Simulation summary

We ran DFT-PBEsol on La4Au2Ag3 (space group P-3m1) (remark: without LO-TO splitting) and found that its highest optical phonon frequency at Γ is 125 cm⁻¹.
We ran DFT-HSE06 on neutral interstitial Mg (Mg(i)) in Ga9La3Mg2 (space group C2/m, monoclinic) (pure-element reservoirs, 28-atom supercell) (remark: doubtful: it includes the strain energy of another functional's geometry) and found that its energy of formation is 0.67 eV.
We ran vdW-DF2 on the (001) surface of Tl2Pd3Se4 (space group Fmmm) (12.0 Å film) and found that its calculated min. direct gap is 0.526 eV.
We ran DFT-PBEsol on NiAs-type MgSe and found that its ΔEf is -1.25 eV atom⁻¹. Experiment gives MgSe (phase not stated) a formation enthalpy of -65.2 kcal/mol (298 K).
When a nanosheet of BiIMgSr (space group R-3m, rhombohedral) (1 monolayer) is calculated with HSE06+D3, the ionization potential (IP) is 5.31 eV.
When a neutral Au-site vacancy (VAu) (next to 2 Au and 10 Cu) in Au5Cu7 (space group C2/m, monoclinic) (supercell of 36 atoms, under gold-rich conditions) is calculated with r²SCAN+rVV10 (remark: doubtful: it includes the strain energy of another functional's geometry), the energy of formation is 1.59 eV.
When a Pb-on-Sn substitution (PbSn) (next to 3 Ge and 1 Sn) in Ge3Sn2 (space group Cm, monoclinic) (sublattice concentration 1/12) is calculated with DFT-PBEsol, the electronic density of states near the Fermi level (within about 0.4 eV) is 0.111 states/eV per atom.
When a (11-20)-oriented surface of BaIrO6Pd (space group P312, trigonal) (5.2 Å thick layer) is calculated with DFT-HSE06 (remark: doubtful), the calculated electronic band gap is 1.17 eV.
When a sheet of ZrSn2PtSe8 (space group C2) (2 layers) is calculated with BEEF-vdW (remark: doubtful), the me* is 0.88 m_0.
When a (100)-oriented surface of AlCo2Ti (space group Imm2, orthorhombic) (4.6 Å thick layer) is calculated with DFT-r2SCAN (remark: doubtful: it includes the strain energy of another functional's geometry), the surface energy σ is 2.36 J/m2.
When the (010) surface of Cs2AuCuSe2 (space group C2/m) (5.4 Å film) is calculated with DFT-HSE06 (remark: doubtful), the calculated electronic band gap is 2.16 eV.
We ran r²SCAN+D3(BJ) on a (110)-oriented surface of Al3Zr2 (space group P4/m, tetragonal) (9.4 Å thick layer) and found that its electronic density of states near the Fermi level (within about 0.2 eV) is 0.696 states/eV per atom.
We ran DFT-PBEsol on the (100) surface of PtAg3 (space group I4/mmm) (8.1 Å film) and found that its electronic density of states near the Fermi level (within about 0.2 eV) is 0.313 states/eV per atom.
When BrF4Li (space group I-4, tetragonal) is calculated with AM05, the ε∞ (isotropic average) is 2.153 and the n∞ (orientational average) is 1.467.
When ScZrSe3 (space group P-6c2) is calculated with AM05 (remark: doubtful: it includes the strain energy of another functional's geometry), the ΔEf is -1.50 eV atom⁻¹.
We ran DFT (LDA) on NNp2Sb (space group R-3m, rhombohedral) and found that its electronic density of states near the Fermi level (within about 0.2 eV) is 2.632 states/eV per atom, its ⟨vF⟩ is 1.092 10⁵ m/s, its electron spin polarization in an energy window around EF is 73.34 % and its largest single-site spin moment (m_max) is 2.809 μ_B.
We ran HISS on the (010) surface of TaWMo2 (space group Imm2) (4.5 Å film) and found that its calculated electronic band gap is 0.00 eV.
We ran DFT-HSE06 on a (101)-oriented surface of scheelite O4SrW (space group I4_1/a, tetragonal) (9.8 Å thick layer) and found that its calculated min. direct gap is 6.072 eV.
When Fe substituting for Ag in orthorhombic AgCNS (space group Pnnm) (1 in 8) is calculated with AM05 (remark: doubtful: it includes the strain energy of another functional's geometry), the substitution energy is 0.93 eV.
We ran DFT-PBEsol on GaTaO4 (space group Pnc2) and found that its mean atomic volume is 10.6 Å³ per atom.
When AsMnSe (space group P2_1/c, monoclinic) is calculated with PET-OMat-S (machine-learned potential), the G_Hill is 75.92 GPa, the VRH Young's modulus is 182.4 GPa, the VRH Poisson's ratio is 0.201, the aggregate compressional wave velocity VP is 5.423 km s⁻¹, the transverse elastic wave velocity in the polycrystal is 3.317 km s⁻¹ and the ΘD (elastic) is 426.1 K.
When a (10-11)-oriented surface of Pd3S2 (space group R32, rhombohedral) (17.5 Å thick layer) is calculated with optB88-vdW (remark: doubtful: it includes the strain energy of another functional's geometry), the surface energy σ is 0.80 J/m2.
We ran DFT (LDA) on a nanosheet of BrTl (space group Cmcm, orthorhombic) (4 ML) and found that its cleavage energy Ecl is 0.40 J/m2.
We ran DFT-r2SCAN on CrIr2 (space group Cmcm, orthorhombic) and found that its a-axis lattice constant is 2.692 Å, its b-axis lattice constant is 13.91 Å, its lattice constant c is 4.254 Å, its crystallographic density Dx is 18.20 g cm⁻³, its mean nearest-neighbour distance is 2.627 Å and its separation of the closest pair of atoms is 2.621 Å.
We ran DFT-r2SCAN on Ca3OSn (space group P4/mmm, tetragonal) and found that its crystallographic density Dx is 3.763 g cm⁻³, its mean nearest-neighbour distance is 2.613 Å, its a-axis lattice constant is 4.826 Å, its lattice constant c is 4.831 Å and its average distance from Sn to its 12 nearest neighbors is 3.414 Å.
We ran AM05 on a (10-10)-oriented surface of Ni2W (space group P6/mmm, hexagonal) (10.5 Å thick layer) and found that its electronic density of states near the Fermi level (within about 0.2 eV) is 0.940 states/eV per atom.
When a (100)-oriented surface of PtRhTiZn (space group I-4m2, tetragonal) (10.0 Å thick layer) is calculated with DFT-HSE06, the electronic density of states near the Fermi level (within about 0.2 eV) is 0.557 states/eV per atom.
When a (100)-oriented surface of C4HfNb2V (space group I4/mmm, tetragonal) (6.6 Å thick layer) is calculated with DFT-r2SCAN, the work function Φ is 3.42 eV.
When davemaoite (CaO3Si) (space group Pm-3m, cubic) is calculated with HLE16, the calculated widest gap in the density of states around EF is 4.020 eV and the calculated energy of the lowest unoccupied state relative to the highest occupied state is 4.020 eV.
We ran r²SCAN+rVV10 on a (10-10)-oriented surface of wurtzite BrLi (14.3 Å thick layer) and found that its E_vac − E_CBM is 1.79 eV.
When a neutral Ge-site vacancy (VGe) in GeMoO4 (space group I4_1md, tetragonal) (24-atom simulation cell) is calculated with r²SCAN+rVV10, the electronic density of states near the Fermi level (within about 0.4 eV) is 0.129 states/eV per atom, the electron spin polarization in an energy window around EF is 79.72 %, the net spin magnetisation per cell is 4 μ_B and the largest single-site spin moment (m_max) is 1.158 μ_B.
We ran DFT (LDA) on a neutral Sn-site vacancy (VSn) (site 4 of 6) in GeSi5Sn6 (space group P3m1, trigonal) (36-atom simulation cell) and found that its largest single-site spin moment (m_max) is 0.008 μ_B.